Q: What does DFT (PBEsol) give for the (110) face of NbMnFeAl [F-43m] (8.3 Å thick layer)?
A: The surface energy is 2.56 J/m².